Within PET-OMAD-S (machine-learned potential), Sc substituting for Ti in ZrTiTe4 (space group P2/m) (1 in 4) (remark: doubtful: it includes the strain energy of another functional's geometry) is found to have a ΔE_sub of -0.85 eV.